Calculated properties

According to r2SCAN on r2SCAN+rVV10 geometries, the reaction Si-O + HBr → Si-Br + H-O of one molecule with one Si-O bond in SiO2 glass (one typical bond, r = 1.61 Å, θ(Si–O–Si) = 158°, nearest neighbors of attacked Si: 4 O, of leaving O: 2 Si) (remark: barely checked against measurements; a learned potential made the glass; probably about 0.2 eV too low, to judge by coupled cluster on molecules) has an energy of the activated complex relative to the free gas and the bare glass of 1.92 eV and an energy barrier relative to the most stable pre-reaction complex at the bond of 1.93 eV.